Calculated properties

## La-Au-Ga compound LaAuGa$_{2}$ (R$\bar{3}$m), neutral Ga$_\text{Au}$, 32-atom cell, from the pure elements
r2SCAN results
defect formation energy: 0.42 eV

## potassium yttrium chloride K$_{3}$YCl$_{6}$ (R$\bar{3}$), neutral Cl$_\text{i}$, 30-atom cell, from the pure elements
HSE06 results
remark: doubtful: it includes the strain energy of another functional's geometry
defect formation energy: 0.92 eV

## Fe6PtNi5 (Cmmm), neutral Fe vacancy (next to 4 Fe, 7 Ni and 1 Pt), 36-atom cell, from the pure elements
HSE06 results
remark: doubtful: it includes the strain energy of another functional's geometry
defect formation energy: 1.37 eV

## Ta-Mo compound Ta$_{2}$Mo (I4/mmm), neutral V$_\text{Mo}$, 27-atom cell, Ta-rich
r²SCAN+SOC results
defect formation energy: 2.58 eV

## InGaAl4As6 (indium gallium aluminum arsenide) (P3m1), neutral As-site vacancy (V_As) (site 3 of 6), vs. pure elements, 48 atoms/cell
mBEEF results
remark: doubtful: it includes the strain energy of another functional's geometry
defect formation energy: 4.55 eV

## Nb5W3 (P4/mmm), neutral Nb vacancy (site 1 of 3), 32-atom cell, Nb-rich
r2SCAN results
defect formation energy: 5.05 eV

## MnO2 (Fd-3m), neutral Mn vacancy, 24-atom cell, O-rich
r2SCAN results
remark: not the ground state
defect formation energy: 3.86 eV

## HfZrAsP (P$\bar{3}$m1), neutral P$_\text{As}$, 32-atom cell, from the pure elements
HSE06 results
remark: doubtful: it includes the strain energy of another functional's geometry
defect formation energy: -0.20 eV